DFT results

According to HSE06-D3(BJ)//r2SCAN+rVV10, the ligand transfer F* + AlCl3 → Cl* + AlFCl2, which hands Cl to a top Hf atom (originally bonded to 6 F) on (100) facet of HfF<sub>4</sub> (1.52 nm^2 surface supercell) (remark: r2SCAN+rVV10 missed its lab check on barriers) has a forward activation barrier starting from the adsorbed reactant of 0.33 eV, a transition-state energy vs. reactants at infinite separation of -1.38 eV and a reverse barrier from the adsorbed products of 0.52 eV.
According to RPBE//r2SCAN+rVV10, the etch step (*O)2SiF2 + HF(g) + H2O(g) → (*O)SiF3 + *OH + H2O(g) (HF breaking the Si-O back bond, with H2O as the proton's relay; once the site has reacted with 2 HF) on bare α-quartz SiO2(0001), closed by siloxane bridges (1.44 nm² cell) (remark: r2SCAN+rVV10 missed its lab check on barriers) has an E(TS) − E(adsorbed reactants) of 0.66 eV, a relative TS energy (separated reactants = 0) of 0.40 eV and a reverse barrier from the adsorbed products of 0.74 eV.
At the r2SCAN+rVV10 level, the etch step (*Ge)GeI3 + I(g) → *Ge• + GeI4(g) (I• breaking the last Ge-Ge back bond) on Ge(111), with one H on each top Ge atom (1.25 nm² cell) (remark: this method missed its lab check on barriers; a barrierless path may exist; other bonds change too; semilocal DFT tends to lower or remove radicals' barriers) shows a forward activation barrier starting from the adsorbed reactant of 0.81 eV and an overall barrier including desorption (largest rise from any state to a later one) of 0.81 eV.
According to rev-vdW-DF2//r2SCAN+rVV10, the reaction N-Ta(NMe2)4* + NH3 + NH3 → N-Ta(NH2)(NMe2)3* + HNMe2 + NH3 (co-reactant's ligand exchange; following N-H* + Ta(NMe2)5 → N-Ta(NMe2)4* + HNMe2; the grafted Ta is bonded to one NH of the surface) on β-Si3N4(0001) with 6.0 NH2 and 6.0 NH per nm² (1.50 nm² cell) (remark: r2SCAN+rVV10 missed its lab check on barriers) has an E(TS) − E(adsorbed reactants) of 0.97 eV, a relative energy of the TS (separated reactants = 0) of 0.54 eV, a reverse barrier, largest rise from a minimum to a saddle of 1.20 eV and an overall energy barrier including desorption (largest rise from any state to a subsequent one) of 0.97 eV.
At the r2SCAN+rVV10 level, the reaction N-H* + AlCl3 → N-AlCl2* + HCl (first ligand exchange) on Si(100)-(2×1), with one NH2 and one H on each dimer, and every NH2 on the same side of the row (1.18 nm² cell) (remark: this method missed its lab check on barriers; the saddle may be that of another motion) shows an E(TS) − E(adsorbed reactants) of 0.96 eV, a relative energy of the TS (separated reactants = 0) of -1.16 eV, a ΔE‡_rev (from an intermediate) of 0.33 eV and an overall energy barrier including desorption (largest rise from any state to a subsequent one) of 1.33 eV.